According to r2SCAN, TiVS2 (space group P-31m, No. 162) (remark: doubtful) has an energy of mixing from TiS and VS in the P63/mmc structure of 8.900 meV/atom.
At the PBEsol level, TiV5S6 (space group P-31m, No. 162) (remark: doubtful: the cell and its end members may not have kept one structure) shows an energy of mixing from TiS and VS in the P63/mmc structure of 5.412 meV/atom.